{"compound": "zirconium", "space_group": "P63/mmc, No. 194", "system": "Mn diffusing by the vacancy mechanism, on the Zr sublattice, in a pair with one Zr vacancy", "method": "optB86b-vdW on r2SCAN geometries", "remark": "the same calculation in r2SCAN missed its lab check on differences between solutes", "activation energy for diffusion including vacancy formation, thermal equilibrium vacancies [eV]": 3.05, "activation energy of diffusion at a fixed vacancy concentration [eV]": 0.88}
{"compound": "amorphous Ga-Zn oxide (Ga:Zn = 5:1)", "system": "defect-free, quenched sample 8", "method": "LAK ΔSCF on r2SCAN geometries", "remark": "such values missed their lab check; a learned potential made the glass", "Δ[EB(O 1s) − EB(Ga 2p)] (mean binding energies, relative to crystalline β-Ga2O3) [eV]": -0.02, "avg. O 1s − Zn 2p BE separation shift (sample minus ZnO crystal) [eV]": 0.00}
{"compound": "a shorted capacitor of polar (Pca21) HfO2 (001) between Mo(110) electrodes", "system": "8 cation planes thick, bcc Mo strained to fit the film, abrupt single-domain model, polarization counted from cubic fluorite, with 1/2 O removed and 1/2 N added for each outermost cation at its top interface, polarized away from the top interface, at the interface that the polarization points away from", "method": "r2SCAN+rVV10", "remark": "not checked against measurements", "greatest out-of-plane protrusion of the film's O atoms past its interfacial cation layer [angstrom]": 1.41}
{"compound": "(001)-oriented ferroelectric PbZr0.5Ti0.5O3 film (P4mm) sandwiched between short-circuited cobalt-terminated CoAl(001) electrodes", "system": "17 cation planes thick, ending in (Zr,Ti)O2, ordered alloy, CsCl-type CoAl strained to fit the film, abrupt single-domain model", "method": "PBEsol on r2SCAN+rVV10 geometries", "remark": "not checked against measurements; sensitive to spin; a band edge is near the Fermi level in r2SCAN+rVV10, so carriers may spill into the film", "electric field across the film thickness (negative when opposing the polarisation) [MV/cm]": -3.4}
{"compound": "gas-phase dissociative electron attachment e⁻ + YCl3(NMe3) → YCl3⁻ + NMe3", "method": "B2GP-PLYP-D3(BJ)//ωB97X-D3(BJ)", "remark": "not checked against measurements", "0 K thermochemical threshold energy [eV]": 0.35}
{"compound": "carborundum", "space_group": "F-43m, No. 216", "system": "Cr_Si substitutional defect at a 90° Shockley partial with Si core, Burgers vector 1/6⟨112⟩, line along ⟨110⟩, glide plane (111), core structure: glide set, with the double-period reconstruction, one defect per 12.3 Å of line", "method": "r²SCAN", "shortest interatomic distance to Cr at the core in charge state +1 [angstrom]": 1.98, "Loewdin partial charge of the chromium atom at the dislocation core, for overall defect charge +1 [e]": 0.97, "Hirshfeld μ(Cr), core site, charge state +1 [μB]": 2.75, "distance of the lowest-energy site from the dislocation core centre, charge state +1 [angstrom]": 0.6, "excess Voronoi cell volume in the defect-free core at its preferred segregation site (charge state +1) [%]": 10.9}
{"compound": "hydroxylated m-HfO2(-111) slab with 2.3 singly coordinated and 2.3 bridge-bonded OH groups per nm² of surface", "system": "C atom (bonded to 3 H and C; one of 2 alike) of intact adsorbed SiH3(NEt2), adsorbate coverage of 0.76 per nm²", "method": "PBEsol ΔSCF on r2SCAN+rVV10 geometries", "remark": "not checked against measurements", "core-level C 1s binding-energy shift (relative to C bonded to 3 H and C in gaseous SiH3(NEt2)) [eV]": -0.99}
{"compound": "reaction Ir(EtCp)(cod)* → Ir(cyclo[CCH2CH2CHCHCH2CH2CH])(EtCp)* + H* on Ir(211) precovered with 1.1 (EtCp) per nm²", "system": "1.82 nm² cell, cod: 1,5-cyclooctadiene", "method": "RPBE//rev-vdW-DF2", "remark": "the layer rearranges into a higher form than its reference, and a lower one may exist; an adsorbate's ring lies on the surface, and has nearly left its metal; the barrier may be far too high, as the path may not begin at the reactant's lowest pose; the search may have missed a lower arrangement of the layer; the reactant is unbound in this method, so this means little", "activation barrier relative to the adsorbed reactant [eV]": 1.10}